Simulation summary

In2Ga2P3As [Amm2], Ti substituting for In, 1 in 8 by rVV10 → net spin moment of the cell 0.983 μB, largest spin moment on one atom 0.722 μB
Mo2RuAl5 [P4/mmm], Fe substituting for Ru, 1 in 4 by LDA+SOC (remark: doubtful) → net spin moment of the cell 1.43 μB
InGaAl2N4 [Amm2], neutral Ga vacancy, 32-atom cell by SCAN+rVV10 → net spin moment of the cell 3.001 μB, largest spin moment on one atom 0.524 μB
AgNCO [Cmcm], Si substituting for O, 12.5% Si by DFT-r2SCAN → net spin moment of the cell 2 μB, largest spin moment on one atom 0.168 μB
tetragonal Ga$_{2}$S$_{2}$Se [I4$_{1}$md, tetragonal], neutral vacancy on the Ga sublattice ($\mathrm{V_{Ga}}$), 40-atom host supercell by DFT-PBEsol → net spin moment of the cell 1 μB, largest spin moment on one atom 0.288 μB
trigonal Hf$_{3}$S$_{4}$Se$_{4}$Sn [P3m1, trigonal], Sb replacing S ($\mathrm{Sb_{S}}$) (site 2 of 4), 1 in every 12 substituted by vdW-DF (remark: doubtful) → net spin moment of the cell 0.121 μB, largest spin moment on one atom 0.043 μB
MgV2ZrO6 [R3], neutral F interstitial, 40-atom cell by HSEsol → net spin moment of the cell 15 μB, largest spin moment on one atom 1.638 μB
orthorhombic SiS2 [Ibam], Bi substituting for Si, 1 in 16 by DFT-r2SCAN → net spin moment of the cell 1 μB, largest spin moment on one atom 0.273 μB
triclinic Br$_{2}$I$_{2}$Zr [P$\bar{1}$, triclinic], neutral vacancy on the Br sublattice ($\mathrm{V_{Br}}$), 30-atom host supercell by r²SCAN+D3(BJ) → net spin moment of the cell 1 μB, largest spin moment on one atom 0.330 μB
rhombohedral Al$_{4}$AsInP$_{4}$ [R3m, rhombohedral], neutral vacancy on the In sublattice ($\mathrm{V_{In}}$), 40-atom host supercell by TASK (remark: doubtful: the moment doesn't fit the electron count, so bands are partly filled on this k-mesh) → net spin moment of the cell 1.214 μB, largest spin moment on one atom 0.370 μB
monoclinic AlBrI$_{2}$ [Cm, monoclinic], neutral vacancy on the Br sublattice ($\mathrm{V_{Br}}$), 36-atom host supercell by TASK → net spin moment of the cell 0.991 μB, largest spin moment on one atom 0.264 μB
Cs3Rb2CuSb2 [R-3m], neutral Cs vacancy (next to 4 Cs, 3 Cu, 4 Rb and 3 Sb), 32-atom cell by PBEsol+D3 (remark: doubtful: the moment doesn't fit the electron count, so bands are partly filled on this k-mesh) → net spin moment of the cell 0.828 μB, largest spin moment on one atom 0.112 μB
rhombohedral O$_{6}$Sc$_{2}$Zn$_{3}$ [R3m, rhombohedral], neutral vacancy on the Zn sublattice ($\mathrm{V_{Zn}}$) (site 3 of 3), 44-atom host supercell by r²SCAN-L → net spin moment of the cell 1.998 μB, largest spin moment on one atom 0.333 μB
hexagonal Se$_{2}$Te$_{4}$W$_{3}$ [P$\bar{6}$m2, hexagonal], I replacing Se ($\mathrm{I_{Se}}$), 1 in every 8 substituted by DFT-r2SCAN (remark: doubtful) → net spin moment of the cell 0.125 μB, largest spin moment on one atom 0.039 μB
monoclinic Al$_{2}$GaIn$_{3}$P$_{6}$ [Cm, monoclinic], neutral vacancy on the Al sublattice ($\mathrm{V_{Al}}$) (site 1 of 2), 36-atom host supercell by DFT (LDA) (remark: doubtful) → net spin moment of the cell 0.079 μB, largest spin moment on one atom 0.021 μB
open-framework Si (Si24), substitutional Nb ($\mathrm{Nb_{Si}}$) (site 2 of 3), 1 in every 36 substituted by MS-B86bl → net spin moment of the cell 0.999 μB, largest spin moment on one atom 0.635 μB